Simulation summary

Crystal  Symmetry  Method  Calculated band gap [eV]  experiment
thallium chromium sulfide TlCrS₂  R3m  r2SCAN  0.00  -
chromium fluoride CrF₂  Pbca  r²SCAN+U+rVV10  2.13  -
manganese titanium chloride MnTi₂Cl₆  P3̄1m  r²SCANh  1.93  -
barium magnesium arsenide BaMg₂As₂  I4/mmm  HSE06  1.12  -
potassium iron fluoride K₃Fe₂F₇  I4/mmm  r²SCAN+U  3.14  -
cesium potassium indium antimonide Cs₂KInSb₂  Ibam  PBE  0.73  -
BaO₂H₂(O₂)  P1̄  r2SCAN  2.66  -
NiBe intermetallic  P2₁3  r2SCAN  0.00  -
CsLi₂Bi intermetallic  Fm3̄m  HSE06  1.07  -
silver gold fluoride AgAuF₄  P4/mcc  HSE06  2.61  -
potassium silver gold selenide K₃Ag₂Au₇Se₆  C2/m  HSE06  2.44  -
Bi₂AlS₂Cl₅  P1̄  HSE06  2.40  -
cesium palladium hydride Cs₃PdH₃  P4/mmm  HSE06  1.89  -
BaSbCl  Pnma  HSE06  0.00  -
KLaSiS₄  P2₁  HSE06  3.74  -
BaP₂O₆  Pc  HSE06  7.23  -
LiTiCl3  F222  r²SCAN+U+rVV10  2.01  -
lutetium iron hydride LuFeH₃  Cmcm  PBE  0.00  -
Lu(SeO₃)F  P2₁/m  HSE06  5.41  -
magnesium manganese hydride Mg₂MnH₇  Cmme  HSE06  3.83  -
ZrSe2S  P21/m  HSE06  1.47  -
cesium thorium uranium oxide Cs₂ThU₃O₁₂  R3̄m  r2SCAN  2.26  -
TeO₂  P2₁  HSE06  4.83  TeO2 (α, P41212): optical gap = 3.75 eV
CsCl-type OsSi  -  r2SCAN  0.00  OsSi (P213): band gap = 0.34 eV (direct)